Calculated properties

HSE06+D3 predicts that I7 La1 Mg2 (space group C2/m) has a volume of 34.5 Å³ per atom.

r2SCAN gives La3MgAlS7 (space group P63) a volume of 23.2 Å³ per atom.

anisotropic Eliashberg theory in PBEsol gives S2 Sc1 Y1 (space group R-3m) a superconducting temperature by anisotropic Eliashberg theory of 4.4 K.

r2SCAN+rVV10 predicts that In1 P1 S4 (space group I-4) has a formation energy of -0.49 eV per atom.

r2SCAN with independent particles and optB86b-vdW's gap gives As4 Ge1 Te7 (space group P-3m1) an electronic permittivity by independent particles of 85.24 and a spread of the onset of absorption between polarisations of 0.00 eV.

anisotropic Eliashberg theory in PBEsol predicts that ZrP (space group Fm-3m) has a superconducting temperature by anisotropic Eliashberg theory of 4.4 K.

r2SCAN+rVV10 predicts that Cl1 O5 Sc1 Te2 (space group P-1) has a formation energy of -1.84 eV per atom.

r2SCAN gives CaNiIn4 (space group Cmcm) a formation energy of -0.38 eV per atom.